Calculated properties

r2SCAN+rVV10 gives Cd2Br3F (C2/m) (at 300 K) a cubic forces at classical thermal displacements percent of harmonic of 26, a four phonon percent of heat carrying phonons scattering of 14 and a tunnelling percent of conductivity of 9.